Computed values

* Cu_6 cluster on the clean Ti-terminated TiN(111) surface, lowest flat-lying form: PBEsol (remark: the slab's magnetism may be an artefact) shortest Cu-Cu bond length in the cluster 2.55 Å, shortest adsorbate–Ti(surface) distance 2.37 Å, net Bader charge of the cluster -3.24 e, cluster-projected net spin moment, Hirshfeld scheme 0.0 μB, cluster/support interaction energy with the isolated cluster kept at its adsorbed geometry (positive for attraction) 13.41 eV
* a 4-atom Cu cluster on α-cristobalite SiO2(101) with 4.9 Si-CH3 per nm², lowest heaped or upright form: r2SCAN+rVV10 shortest Cu-Cu bond length in the cluster 2.22 Å, shortest adsorbate–O(surface) distance 2.04 Å, net Bader charge of the cluster 0.05 e, cluster-projected net spin moment, Hirshfeld scheme 0.0 μB, cluster/support interaction energy with the isolated cluster kept at its adsorbed geometry (positive for attraction) 1.41 eV